With GGA-PBE, we obtain for SnGe (Pmma) a lattice parameter along the a axis of 4.371 angstrom, a b lattice parameter of 4.393 angstrom, a c of 6.244 angstrom, a crystallographic density D$_{x}$ of 5.300 g/cm^3, a mean nearest-neighbour (NN) spacing of 2.633 angstrom and a minimum pair distance r$_{min}$ (H atoms omitted) of 2.579 angstrom.